DFT results

- HgWO₄ (space group C2/c, No. 15): r2SCAN+D4 density 9.19 g/cm³, energy above competing phases 6 meV/atom; vs measured: density = 9.212 g/cm³ (monoclinic)
- LiMg₃InTe₄ (space group P3m1, No. 156): r2SCAN+rVV10 density 4.12 g/cm³, cohesive energy 3.07 eV/atom